Simulation summary

crystal  symmetry  system  theory  density of states within about 0.4 eV of the Fermi level [states/eV per atom]
tetragonal Al3Ni2Ti  P4/mmm  Mo-on-Ti substitution, 1 in 4  r2SCAN  0.480
monoclinic VTi3HfN5  Cm  neutral O in an interstitial position, 30-atom cell  HSE06  0.246
trigonal Cr8WTa3  P3m1  -  optB88-vdW  1.146
cubic RhIrTiMg  F-43m  Pt-on-Rh substitution, 1 in 8  PBEsol  0.413
USi3  Pm-3m  Hf substituting for U, 12.5% Hf  PBEsol  0.775
tetragonal RhYBC  P4/nmm  O-on-C substitution, 1 in 8  r²SCAN+D3(BJ)-ATM  0.316
AlB2-type VB2  -  Hf-on-vanadium substitution, 1 in 8  PBEsol  0.394
tetragonal WV3  P4/mmm  -  optB88-vdW  1.347